Simulation summary

r²SCAN+rVV10 run on KBN₂H₆ (#4) finished: energy offset between the first and second valence bands = 0.02 eV
r²SCAN+rVV10 shifted to the HSE06 gap run on KNa₂BiCl₆ (#146) finished: refractive index extrapolated to infinite wavelength = 1.78, high-frequency dielectric constant = 3.16, refractive index at a wavelength of 589 nm = 1.82, zero-frequency electronic birefringence Δn(0) = 0.012, birefringence Δn at 589 nm = 0.013, V_d = 24
r2SCAN run on Ca₅ScMg₆ (#71) finished: maximum ρλ over the transport axes = 16.2 ×10⁻¹⁶ Ω m²
r2SCAN run on Y₁₀PdCd₃ (#194) finished: N(E_F) = 0.53 per eV per atom